DFT results

RPBE on rescaled r2SCAN geometries predicts that a freestanding 1.17 nm thick membrane with (110) surface orientation, made of cubic Ta (Im-3m) (slab of 5 atomic layers, ordered Cl adlayer (6.5 atoms/nm²) on the top surface, 300 K, transport along [001]) (remark: not checked against measurements) has a ballistic conductance divided by width (Gb/W) of 20.8 G₀/nm, a ballistic conductance per unit cross-sectional area of 1.37 ×10¹⁵ S/m², a (G_bal/A)/(G_bal/A)_bulk of 0.785, a σ/σ_bulk (same constant τ) of 0.657 and a ballistic conductance relative to the clean film along the same crystal direction of 0.895.
PBEsol on rescaled r2SCAN geometries predicts that a freestanding 0.71 nm thick membrane with (100) surface orientation, made of cubic CoSi2 (Fm-3m) (5 atomic layers thick, Si-terminated top and bottom, top side covered with 7.1 ordered F adatoms per nm², current in the [001] direction at 300 K) (remark: not checked against measurements) has a conductance per unit width in the ballistic limit (Fermi energy shifted by -0.2 eV) of 7.73 G₀/nm, a conductance per unit width in the ballistic limit (Fermi energy shifted by -0.1 eV) of 7.00 G₀/nm, a conductance per unit width in the ballistic limit (Fermi energy shifted by +0.1 eV) of 7.02 G₀/nm and a conductance per unit width in the ballistic limit (Fermi energy shifted by +0.2 eV) of 6.93 G₀/nm.